DFT results

PBE run on orthorhombic yttrium nickel boride Y2NiB10 in Pbam finished: magnetization M = 0.00 μB per atom
PBEsol run on Sr2ZrRuO6 in C2/m, +1.5% uniaxial strain along [100], other dimensions held finished: magnetization M = 0.20 μB per atom
PBEsol run on hexagonal hafnium iron germanide HfFe6Ge6 in P6/mmm, ferromagnetically ordered finished: magnetization M = 0.60 μB per atom
rSCAN run on monoclinic manganese vanadium oxide MnVO4 in P2_1/c, +2.4% biaxial strain parallel to (010) finished: magnetization M = 0.67 μB per atom
PBE+D3(BJ) run on hexagonal titanium rhenium sulfide Ti3ReS8 in P-6m2, P = 0.5 GPa finished: magnetization M = 0.02 μB per atom
r2SCAN run on rhombohedral cadmium iron cobalt oxide Cd3FeCoO6 in R-3c finished: magnetization M = 0.00 μB per atom
LDA run on CuGaCr2Se6 in R3 finished: magnetization M = 0.43 μB per atom
PBE+U run on BaCo2F8 in I4/mmm finished: magnetization M = 0.00 μB per atom
LDA+U run on tetragonal K2NiF4 (potassium tetrafluoronickelate(II)) in I4/mmm, +2.25% shear, axes [100] and [001] finished: magnetization M = 0.00 μB per atom
PBE run on tetragonal Mn-Pd-Zn compound Mn2PdZn in P4/mmm, in the unit cell of Mn2AuZn finished: magnetization M = 1.98 μB per atom
PBEsol+U run on V2Cl3Br3, two-dimensional structure finished: magnetization M = 0.50 μB per atom
PBE+U run on triclinic lanthanum titanium vanadium oxide La4Ti2VO12 in P-1 finished: magnetization M = 0.05 μB per atom
AM05 run on tetragonal Ti2V2Mn2FeCo in P4mm finished: magnetization M = 0.03 μB per atom
r2SCAN run on orthorhombic magnesium vanadium oxide Mg4V2O7 in Cmce finished: magnetization M = 0.00 μB per atom
PBE run on ZrVS4 in P-6m2 finished: magnetization M = 0.13 μB per atom
PBEsol run on hexagonal niobium iron boride NbFeB in P-62m (remark: doubtful) finished: magnetization M = 0.01 μB per atom
PBE run on hafnium vanadium sulfide HfVS4, two-dimensional structure, -0.8% in-plane uniaxial strain perpendicular to the shortest lattice vector finished: magnetization M = 0.17 μB per atom
PBE run on monoclinic Co-Cu-Al compound CoCu3Al5 in P2/m, P = 4 GPa finished: magnetization M = 0.04 μB per atom
PBE run on fcc Fe in Fm-3m finished: magnetization M = 1.07 μB per atom; vs observed: Fe (fcc, Fm-3m): saturation moment per atom 2.5 μB (film, metastable fcc, epitaxial, high-spin, lattice constant 3.65 A)
revTPSS run on Na5CoSO2 in P4/mmm finished: magnetization M = 0.22 μB per atom
PBE+U run on triclinic Mn4AlSiO8 in P-1 finished: magnetization M = 0.07 μB per atom
PBEsol run on BaSrFeBiO6 in F-43m, +1% uniaxial strain along [110], other dimensions held (remark: not the ground state) finished: magnetization M = 0.30 μB per atom
PBEsol run on eskolaite (chromium(III) oxide), +2.25% [11-20] uniaxial strain, lateral dimensions fixed finished: magnetization M = 0.00 μB per atom
PBEsol run on IrRhCo2 in Cm, -2% uniaxial strain along [010] finished: magnetization M = 0.56 μB per atom